gaseous La(iPr-fmd) (name: (N,N'-diisopropylformamidinato)lanthanum) was studied in ωB97M-V//ωB97X-D3(BJ) (remark: not checked against measurements), where its vertical detachment energy (VDE) of the anion equals 0.30 eV. gaseous Ir(thd) (name: (2,2,6,6-tetramethyl-3,5-heptanedionato)iridium) was studied in PBE0-D3(BJ)//ωB97X-D3(BJ) (remark: not checked against measurements; a ground state's spin is unsure; lacks the spin-orbit correction), where its vertical detachment energy (VDE) of the anion equals 1.14 eV. Within CCSD(T)//ωB97X-D3(BJ), gaseous Si2HCl5 (name: pentachlorodisilane) (remark: not checked against measurements) is found to have a vertical detachment energy (VDE) of the anion of 2.45 eV. Within B2GP-PLYP-D3(BJ)//ωB97X-D3(BJ), gaseous HfF2(NH3) (name: amminedifluorohafnium) (remark: not checked against measurements) is found to have a vertical detachment energy (VDE) of the anion as a loosely bound fragment complex of 1.33 eV. gaseous NFBr2 (name: dibromofluoroamine) was studied in ωB97M-V//ωB97X-D3(BJ) (remark: not checked against measurements; spin-contaminated), where its VDE (pronounced bond lengthening in the anion) equals 3.33 eV. Within PBE0-D3(BJ)//ωB97X-D3(BJ), gaseous ZnEt2(NCMe) (name: (acetonitrile)diethylzinc) (remark: not checked against measurements; the ion is at best metastable) is found to have a vertical detachment energy (VDE) of the anion of 1.51 eV. gaseous CoCp(CNMe) (name: (cyclopentadienyl)(methyl isocyanide)cobalt) was studied in B2GP-PLYP-D3(BJ)//ωB97X-D3(BJ) (remark: not checked against measurements; spin-contaminated; an electronic state is unsure), where its vertical detachment energy (VDE) of the anion equals 1.60 eV. Within CCSD(T)//ωB97X-D3(BJ), gaseous IrO (name: iridium monoxide) (remark: not checked against measurements; includes a large, rough spin-orbit shift) is found to have a vertical detachment energy (VDE) of the anion of 2.19 eV. Within PBE0-D3(BJ)//ωB97X-D3(BJ), gaseous SiF3(NH2) (name: aminotrifluorosilane) (remark: not checked against measurements; the ion is at best metastable) is found to have a vertical detachment energy (VDE) of the anion of 1.78 eV. Within ωB97M-V//ωB97X-D3(BJ), gaseous Rh(NH3) (name: amminerhodium) (remark: not checked against measurements; unsure, as CCSD(T) disagrees; more diffuse functions might bind the anion more; the ion is at best metastable) is found to have a vertical detachment energy (VDE) of the anion of -0.05 eV. Within r²SCAN-D4//ωB97X-D3(BJ), gaseous pyrazine (remark: not checked against measurements; more diffuse functions might bind the anion more; the ion is at best metastable) is found to have a vertical detachment energy (VDE) of the anion of 0.17 eV. Within PBE0-D3(BJ)//ωB97X-D3(BJ), gaseous SnMe2I2 (name: diiododimethyltin) (remark: not checked against measurements; probably a little low, as the bonds to iodine come out too short) is found to have a vertical detachment energy (VDE) of the anion of 2.61 eV.